Computed values

HSE06 gives the Hf_Ga–Oᵢ complex in β-Ga₂O₃ (charge 0, spin 1/2, on the Ga site with 6 O at a mean 2.00 Å, about C1 symmetry, nucleus: Ga with 5 O at 1.86 to 2.00 Å, 2.0 Å from the atom with the most spin) (remark: this charge is never the stable one; the isotropic part lacks core polarization) a ⁶⁹Ga isotropic hyperfine coupling of -93.6 MHz and an axial hyperfine coupling constant b of ⁶⁹Ga (with A∥ = a + 2b) of -2.32 MHz.
PBEsol on HSE06 geometries predicts that the O_P–V_Ga complex in 3C-GaP (charge 0, spin 1, about C3v symmetry, nucleus: Ga with 4 P at 2.34 to 2.37 Å, 2.34 Å from the atom with the most spin, mean of 3 alike) (remark: the isotropic part lacks core polarization) has a ⁶⁹Ga isotropic hyperfine coupling of -13.5 MHz and an axial hyperfine coupling constant b of ⁶⁹Ga (with A∥ = a + 2b) of 0.91 MHz.
PBEsol on HSE06 geometries predicts that As on N's site next to As on N's site in wurtzite GaN (space group P63mc) (charge +1, spin 1/2, about Cs symmetry, nucleus: Ga with 3 N at 1.92 to 1.93 Å and 1 As at 2.28 Å, 2.28 Å from the atom with the most spin, mean of 2 alike) (remark: the isotropic part lacks core polarization) has a ⁶⁹Ga isotropic hyperfine coupling of -18.9 MHz and an axial hyperfine coupling constant b of ⁶⁹Ga (with A∥ = a + 2b) of -1.01 MHz.
DD-PBE0 on HSE06 geometries gives the Ga_Sn–Ga_Sn complex in rutile SnO₂ (space group P4₂/mnm, no. 136) (charge -1, spin 1/2, about Cs symmetry, nucleus: Ga with 6 O at 1.94 to 2.17 Å, part of the defect, 2.17 Å from the atom with the most spin) (remark: the isotropic part lacks core polarization) a ⁶⁹Ga isotropic hyperfine coupling of -35.4 MHz and an axial hyperfine coupling constant b of ⁶⁹Ga (with A∥ = a + 2b) of -0.58 MHz.